Computed values

Calculations on the pre-reactive complex for gas-phase ligand exchange between Rh(CH₂CHCH₂)₃ and AlI₃ to form Rh(CH₂CHCH₂)₂I and Al(CH₂CHCH₂)I₂ (2S+1 = 1) with ωB97X-D3(BJ) yield a r_Rh–C (bond cleaved in the reaction) of 2.16 Å, a MBO(Rh–C) for the bond broken during the reaction of 1.30, a r_Al–I (bond cleaved in the reaction) of 2.50 Å, a MBO(Al–I) for the bond broken during the reaction of 1.05, a Rh-I bond distance (bond that forms during the reaction) of 4.98 Å and a MBO(Rh–I) for the bond formed during the reaction of 0.00.
Calculations on gaseous RhCp⁻ (quartet, anion of: (cyclopentadienyl)rhodium) with ωB97X-D3(BJ) yield a central atom–ligand distance d(Rh–C) of 2.313 Å.
With ωB97X-D3(BJ), we obtain for the post-reaction complex for the gas-phase ligand metathesis Rh(CH₂CHCH₂)₃ + SiH₂I₂ → Rh(CH₂CHCH₂)₂I + SiH₂ICH₂CHCH₂ (2S+1 = 1) a r_Rh–C (bond cleaved in the reaction) of 2.32 Å, a MBO(Rh–C) for the bond broken during the reaction of 0.81, a r_Si–I (bond cleaved in the reaction) of 5.28 Å, a MBO(Si–I) for the bond broken during the reaction of 0.00, a Rh-I bond distance (bond that forms during the reaction) of 2.70 Å and a MBO(Rh–I) for the bond formed during the reaction of 0.76.
With ωB97X-D3(BJ), we obtain for gaseous Rh(CO)(NH3)⁺ (triplet, cation of: ammine(carbonyl)rhodium) (remark: a ground state's spin is unsure) a Rh–C interatomic distance of 1.972 Å, a Rh–N interatomic distance of 2.160 Å and a C–Rh–N angle of 180 °.
Calculations on the transition state of the gas-phase silylation Rh(cod)Cp + SiH4 → Rh(SiH3)(cod) + CpH (singlet path, step 2 of 2; cod: 1,5-cyclooctadiene) with ωB97X-D3(BJ) yield a r_Rh–C (bond cleaved in the reaction) of 2.28 Å, a MBO(Rh–C) for the bond broken during the reaction of 1.00, a r_H–Si (bond cleaved in the reaction) of 2.61 Å, a MBO(H–Si) for the bond broken during the reaction of 0.04, a Rh-Si bond distance (bond that forms during the reaction) of 2.27 Å and a MBO(Rh–Si) for the bond formed during the reaction of 0.98.
With ωB97X-D3(BJ), we obtain for the transition state of the gas-phase silylation Rh(CH2CHCH2)(CO)2 + SiH4 → Rh(SiH3)(CO)2 + CH3CHCH2 (singlet path, step 2 of 2) a r_Rh–C (bond cleaved in the reaction) of 2.15 Å, a MBO(Rh–C) for the bond broken during the reaction of 1.50, a r_H–Si (bond cleaved in the reaction) of 2.59 Å, a MBO(H–Si) for the bond broken during the reaction of 0.04, a Rh-Si bond distance (bond that forms during the reaction) of 2.36 Å and a MBO(Rh–Si) for the bond formed during the reaction of 0.85.
With ωB97X-D3(BJ), we obtain for the vapor-phase conversion of RhCl(CO)₂ and Al(CH₃)₃ into Rh(CH₃)(CO)₂ and Al(CH₃)₂Cl by exchange of ligands a Rh–C internuclear separation for the new bond in the first-listed product of 2.04 Å, a Mayer bond order of the new Rh-C bond in the first product of 0.86, a Hirshfeld partial charge on the Rh atom of the first product of 0.23 e, a length of the new aluminum–chlorine bond in the second reaction product of 2.11 Å, a BO_Mayer(Al–Cl) of the new bond in product 2 of 1.14 and a q_Hirshfeld(Al) in product 2 of 0.58 e.
With ωB97X-D3(BJ), we obtain for the reactant complex of the gas-phase protolysis Rh(C2H4)2Cp + HCOOH → Rh(C2H4)2(HCOO) + CpH (2S+1 = 1) a r_Rh–C (bond cleaved in the reaction) of 2.19 Å, a MBO(Rh–C) for the bond broken during the reaction of 1.95, a r_H–O (bond cleaved in the reaction) of 0.99 Å, a MBO(H–O) for the bond broken during the reaction of 0.88, a Rh-O bond distance (bond that forms during the reaction) of 3.47 Å and a MBO(Rh–O) for the bond formed during the reaction of 0.00.
Calculations on the product complex (PC) for Rh(CH₂CHCH₂)(CO)₂ + HCl → RhCl(CO)₂ + CH₃CHCH₂ (protolysis, gas phase) (2S+1 = 1) with ωB97X-D3(BJ) yield a r_Rh–C (bond cleaved in the reaction) of 2.28 Å, a MBO(Rh–C) for the bond broken during the reaction of 0.84, a r_H–Cl (bond cleaved in the reaction) of 4.57 Å, a MBO(H–Cl) for the bond broken during the reaction of 0.00, a Rh-Cl bond distance (bond that forms during the reaction) of 2.32 Å and a MBO(Rh–Cl) for the bond formed during the reaction of 0.74.
With ωB97X-D3(BJ), we obtain for the product complex of the gas-phase ligand exchange Rh(CH2CHCH2)(CO)2 + SiH3N(CH3)2 → Rh(N(CH3)2)(CO)2 + SiH3CH2CHCH2 (2S+1 = 1) a r_Rh–C (bond cleaved in the reaction) of 2.33 Å, a MBO(Rh–C) for the bond broken during the reaction of 0.76, a r_Si–N (bond cleaved in the reaction) of 2.26 Å, a MBO(Si–N) for the bond broken during the reaction of 0.34, a Rh-N bond distance (bond that forms during the reaction) of 2.07 Å and a MBO(Rh–N) for the bond formed during the reaction of 0.49.
Calculations on gaseous Rh(CO)(NH3)⁻ (singlet, anion of: ammine(carbonyl)rhodium) with ωB97X-D3(BJ) yield a Rh–C interatomic distance of 1.760 Å, a Rh–N interatomic distance of 2.160 Å and a C–Rh–N angle of 180 °.
With ωB97X-D3(BJ), we obtain for gaseous Rh(CO)(N2)⁺ (triplet, cation of: carbonyl(dinitrogen)rhodium) a Rh–C interatomic distance of 1.993 Å, a central atom–ligand distance d(Rh–N) of 2.135 Å and a C–Rh–N angle of 180 °.
With PBE0-D3(BJ), we obtain for gaseous Rh(hfac)(CO)2 (hfac: hexafluoroacetylacetonate) a rhodium-carbon bond length (central atom to ligand atom) of 1.841 Å, a rhodium-oxygen bond length (central atom to ligand atom) of 2.036 Å, an IAO charge on the central Rh of 0.50 e and a net Bader charge on the Rh center of 0.74 e.
Calculations on the reactant complex of the gas-phase ligand exchange Rh(C2H4)2Cp + Al(CH3)3 → Rh(C2H4)2(CH3) + Al(CH3)2Cp (2S+1 = 1) with ωB97X-D3(BJ) yield a r_Rh–C (bond cleaved in the reaction) of 2.19 Å, a MBO(Rh–C) for the bond broken during the reaction of 2.10, a r_Al–C (bond cleaved in the reaction) of 1.99 Å, a MBO(Al–C) for the bond broken during the reaction of 1.07, a Rh-C bond distance (bond that forms during the reaction) of 3.82 Å and a MBO(Rh–C) for the bond formed during the reaction of 0.00.
With ωB97X-D3(BJ), we obtain for an intermediate of the gas-phase ligand exchange RhCp(CO)2 + AlH3 → RhH(CO)2 + AlH2Cp (2S+1 = 1, bonds present: old and new, off-path structure) a r_Rh–C (bond cleaved in the reaction) of 2.33 Å, a MBO(Rh–C) for the bond broken during the reaction of 0.71, a r_Al–H (bond cleaved in the reaction) of 1.78 Å, a MBO(Al–H) for the bond broken during the reaction of 0.37, a Rh-H bond distance (bond that forms during the reaction) of 1.65 Å and a MBO(Rh–H) for the bond formed during the reaction of 0.56.
Calculations on the transition state of the gas-phase protolysis Rh(CH2CHCH2)3 + HN(CH3)2 → Rh(CH2CHCH2)2(N(CH3)2) + CH3CHCH2 (singlet path) with ωB97X-D3(BJ) yield a Rh-C distance (breaking bond) of 2.32 Å, an order of the breaking rhodium-carbon bond from Mayer analysis of 0.76, a H-N distance (breaking bond) of 1.38 Å, an order of the breaking hydrogen-nitrogen bond from Mayer analysis of 0.30, a d(Rh–N) of the forming bond of 2.11 Å and a MBO(Rh···N) for the bond being formed of 0.46.
With PBE0-D3(BJ), we obtain for gaseous Rh(CO)4 a d_Rh-C (central atom-ligand bond) of 1.929 Å, an intrinsic atomic orbital charge on the central Rh of 0.47 e and a q_Bader(Rh), central atom of 0.48 e.
Calculations on the gas-phase ligand exchange Rh(CH2CHCHCH2)Cp + Al(CH3)3 → Rh(CH2CHCHCH2)(CH3) + Al(CH3)2Cp with ωB97X-D3(BJ) yield a Rh–C internuclear separation for the new bond in the first-listed product of 2.02 Å, a Mayer bond order of the new Rh-C bond in the first product of 0.94, a Hirshfeld partial charge on the Rh atom of the first product of 0.32 e, a length of the new aluminum–carbon bond in the second reaction product of 2.26 Å, a BO_Mayer(Al–C) of the new bond in product 2 of 1.88 and a q_Hirshfeld(Al) in product 2 of 0.50 e.
With ωB97X-D3(BJ), we obtain for an intermediate of the gas-phase ligand exchange Rh(CH2CHCHCH2)Cp + Al(CH3)3 → Rh(CH2CHCHCH2)(CH3) + Al(CH3)2Cp (singlet, with both the old and the new bonds) a r_Rh–C (bond cleaved in the reaction) of 2.34 Å, a MBO(Rh–C) for the bond broken during the reaction of 0.83, a r_Al–C (bond cleaved in the reaction) of 2.21 Å, a MBO(Al–C) for the bond broken during the reaction of 0.41, a Rh-C bond distance (bond that forms during the reaction) of 2.15 Å and a MBO(Rh–C) for the bond formed during the reaction of 0.71.
With ωB97X-D3(BJ), we obtain for the gas-phase ligand exchange Rh(cod)Cp + Al(CH3)3 → Rh(CH3)(cod) + Al(CH3)2Cp (cod: 1,5-cyclooctadiene) a Rh–C internuclear separation for the new bond in the first-listed product of 2.03 Å, a Mayer bond order of the new Rh-C bond in the first product of 0.95, a Hirshfeld partial charge on the Rh atom of the first product of 0.34 e, a length of the new aluminum–carbon bond in the second reaction product of 2.26 Å, a BO_Mayer(Al–C) of the new bond in product 2 of 1.88 and a q_Hirshfeld(Al) in product 2 of 0.50 e.
Calculations on the gas-phase protolysis Rh(CH2CHCH2)3 + HN(CH3)2 → Rh(CH2CHCH2)2(N(CH3)2) + CH3CHCH2 with ωB97X-D3(BJ) yield a length of the first reactant's rhodium–carbon bond undergoing reaction of 2.13 Å, a Mayer bond index for the Rh-C bond that reacts in the first reactant of 1.77, a Hirshfeld atomic charge on rhodium in reactant 1 of 0.39 e, a H–N bond length (reacting bond, second reactant) of 1.01 Å and a H-N Mayer BO (reacting bond, reactant 2) of 0.98.
With ωB97X-D3(BJ), we obtain for the gas-phase reaction Rh(CH₂CHCH₂)₃ + HI → Rh(CH₂CHCH₂)₂I + CH₃CHCH₂ a length of the first reactant's rhodium–carbon bond undergoing reaction of 2.13 Å, a Mayer bond index for the Rh-C bond that reacts in the first reactant of 1.77, a Hirshfeld atomic charge on rhodium in reactant 1 of 0.39 e, a H–I bond length (reacting bond, second reactant) of 1.61 Å and a H-I Mayer BO (reacting bond, reactant 2) of 0.99.
Calculations on the vapor-phase conversion of RhH(CO)₄ and Al(CH₃)₃ into Rh(CH₃)(CO)₄ and AlH(CH₃)₂ by exchange of ligands with ωB97X-D3(BJ) yield a Rh–C internuclear separation for the new bond in the first-listed product of 2.13 Å, a Mayer bond order of the new Rh-C bond in the first product of 0.88, a Hirshfeld partial charge on the Rh atom of the first product of 0.21 e, a length of the new aluminum–hydrogen bond in the second reaction product of 1.59 Å, a BO_Mayer(Al–H) of the new bond in product 2 of 0.94 and a q_Hirshfeld(Al) in product 2 of 0.55 e.
Calculations on the transition state of the gas-phase ligand exchange Rh(cod)Cp + Al(CH3)3 → Rh(CH3)(cod) + Al(CH3)2Cp (singlet path, step 1 of 2; cod: 1,5-cyclooctadiene) with ωB97X-D3(BJ) yield a r_Rh–C (bond cleaved in the reaction) of 2.22 Å, a MBO(Rh–C) for the bond broken during the reaction of 1.17, a r_Al–C (bond cleaved in the reaction) of 1.99 Å, a MBO(Al–C) for the bond broken during the reaction of 0.98, a Rh-C bond distance (bond that forms during the reaction) of 3.00 Å and a MBO(Rh–C) for the bond formed during the reaction of 0.09.
Calculations on the transition state of the gas-phase ligand exchange Rh(CH2CHCH2)3 + Al(CH3)2Cl → Rh(CH2CHCH2)2Cl + Al(CH2CHCH2)(CH3)2 (singlet path, step 1 of 2) with ωB97X-D3(BJ) yield a r_Rh–C (bond cleaved in the reaction) of 2.27 Å, a MBO(Rh–C) for the bond broken during the reaction of 0.94, a r_Al–Cl (bond cleaved in the reaction) of 2.21 Å, a MBO(Al–Cl) for the bond broken during the reaction of 0.85, a Rh-Cl bond distance (bond that forms during the reaction) of 3.27 Å and a MBO(Rh–Cl) for the bond formed during the reaction of 0.10.
Calculations on an intermediate of the gas-phase silylation Rh(cod)Cp + SiH4 → Rh(SiH3)(cod) + CpH (singlet, whose only reacting bonds are the old Rh-C and the new Rh-Si; cod: 1,5-cyclooctadiene) with ωB97X-D3(BJ) yield a r_Rh–C (bond cleaved in the reaction) of 2.15 Å, a MBO(Rh–C) for the bond broken during the reaction of 1.03, a r_H–Si (bond cleaved in the reaction) of 2.15 Å, a MBO(H–Si) for the bond broken during the reaction of 0.21, a Rh-Si bond distance (bond that forms during the reaction) of 2.28 Å and a MBO(Rh–Si) for the bond formed during the reaction of 0.91.
Calculations on the vapor-phase conversion of Rh(CH₂CHCH₂)(CO)₂ and BH₃ into RhH(CO)₂ and BH₂CH₂CHCH₂ by exchange of ligands with ωB97X-D3(BJ) yield a length of the first reactant's rhodium–carbon bond undergoing reaction of 2.17 Å, a Mayer bond index for the Rh-C bond that reacts in the first reactant of 1.51, a Hirshfeld atomic charge on rhodium in reactant 1 of 0.16 e, a B–H bond length (reacting bond, second reactant) of 1.20 Å, a B-H Mayer BO (reacting bond, reactant 2) of 0.98 and a Hirshfeld charge at the B center of the second reactant of 0.18 e.
Calculations on the transition state of the gas-phase protolysis Rh(MeCp)(chd) + HCl → Rh(chd)Cl + MeCpH (singlet path; MeCpH: 1-methylcyclopentadiene, chd: 1,3-cyclohexadiene) with ωB97X-D3(BJ) yield a Rh-C distance (breaking bond) of 2.22 Å, an order of the breaking rhodium-carbon bond from Mayer analysis of 1.54, a H-Cl distance (breaking bond) of 1.93 Å, an order of the breaking hydrogen-chlorine bond from Mayer analysis of 0.28, a d(Rh–Cl) of the forming bond of 3.46 Å and a MBO(Rh···Cl) for the bond being formed of 0.12.
With ωB97X-D3(BJ), we obtain for the product complex (PC) for Rh(CH₂CHCH₂)₃ + HI → Rh(CH₂CHCH₂)₂I + CH₃CHCH₂ (protolysis, gas phase) (2S+1 = 1) a r_Rh–C (bond cleaved in the reaction) of 2.28 Å, a MBO(Rh–C) for the bond broken during the reaction of 0.88, a r_H–I (bond cleaved in the reaction) of 2.94 Å, a MBO(H–I) for the bond broken during the reaction of 0.00, a Rh-I bond distance (bond that forms during the reaction) of 2.68 Å and a MBO(Rh–I) for the bond formed during the reaction of 0.79.
Calculations on the Rh(CH₂CHCH₂)(CO)₂ + HCl → RhCl(CO)₂ + CH₃CHCH₂ TS (protolysis, gas phase) (reaction path with 2S+1 = 1) with ωB97X-D3(BJ) yield a Rh-C distance (breaking bond) of 2.10 Å, an order of the breaking rhodium-carbon bond from Mayer analysis of 1.60, a H-Cl distance (breaking bond) of 1.68 Å, an order of the breaking hydrogen-chlorine bond from Mayer analysis of 0.40, a d(Rh–Cl) of the forming bond of 2.64 Å and a MBO(Rh···Cl) for the bond being formed of 0.41.
Calculations on the product complex of the gas-phase protolysis RhCp(CO)2 + HI → RhI(CO)2 + CpH (singlet) with ωB97X-D3(BJ) yield a r_Rh–C (bond cleaved in the reaction) of 2.33 Å, a MBO(Rh–C) for the bond broken during the reaction of 0.73, a r_H–I (bond cleaved in the reaction) of 5.28 Å, a MBO(H–I) for the bond broken during the reaction of 0.00, a Rh-I bond distance (bond that forms during the reaction) of 2.62 Å and a MBO(Rh–I) for the bond formed during the reaction of 0.76.
With ωB97X-D3(BJ), we obtain for the transition state of the gas-phase ligand exchange Rh(C2H4)2Cp + Al(CH3)3 → Rh(C2H4)2(CH3) + Al(CH3)2Cp (singlet channel, step 1 out of 2) a r_Rh–C (bond cleaved in the reaction) of 2.22 Å, a MBO(Rh–C) for the bond broken during the reaction of 1.14, a r_Al–C (bond cleaved in the reaction) of 1.99 Å, a MBO(Al–C) for the bond broken during the reaction of 0.94, a Rh-C bond distance (bond that forms during the reaction) of 2.88 Å and a MBO(Rh–C) for the bond formed during the reaction of 0.13.